Computed values

With PET-OMat-S+D3(BJ) (machine-learned potential), we obtain for the (11-20) surface of hexagonal CdTe (9.3 Å thick) a surface energy σ of 0.32 J/m².
Calculations on the (110) surface of CsCl-type RuSi (8.2 Å thick) with SevenNet-0 (machine-learned potential) yield a surface energy σ of 0.67 J/m².